When BaMgZnV2O8 in Iba2, no. 45 is calculated with r²SCAN shifted to the HSE06 gap, the long-wavelength limit of the optical refractive index n∞ is 2.02, the high-frequency dielectric constant ε∞ is 4.09, the real part of the complex refractive index at 589 nm is 2.07, the long-wavelength birefringence is 0.035, the birefringence at a wavelength of 589 nm is 0.038 and the V-number is 28.

When Na3La2US6 in C2/m, no. 12 is calculated with r²SCAN shifted to the HSE06 gap, the long-wavelength limit of the optical refractive index n∞ is 2.39, the high-frequency dielectric constant ε∞ is 5.73, the real part of the complex refractive index at 589 nm is 2.04, the long-wavelength birefringence is 0.385, the birefringence at a wavelength of 589 nm is 0.438 and the direct absorption onset at α = 1 μm⁻¹ is 1.26 eV.